We ran HSE06 on Ba2Au (Cmce, orthorhombic) and found that its formation energy is -0.49 eV per atom.